Computed values

the reaction CH3C(CH2)CH3* → CH3CCH3* + CH2* on Si-terminated tetragonal WSi2(112) by harmonic transition-state theory on rev-vdW-DF2 (remark: this method missed its lab check on barriers; the surface itself rearranges) -> log10 of the backward rate constant in site⁻¹ s⁻¹ at 300 °C and unit coverages 2.6
HfSiO4 in I41/amd, Si on Hf's site, charge +1, spin 1/2, about C1 symmetry, nucleus: O with 1 Si at 1.57 Å and 1 Hf at 2.05 Å, 2.57 Å from the atom with the most spin by hybrid DFT (HSE06) (remark: a lower, rearranged state exists) -> ¹⁷O HFC principal value Aii (lowest in magnitude) 2.84 MHz, ¹⁷O A-tensor eigenvalue of intermediate magnitude 3.14 MHz, principal component of A(¹⁷O) with the largest absolute value -45.8 MHz, core-polarisation term of the isotropic ¹⁷O HFCC 13.6 MHz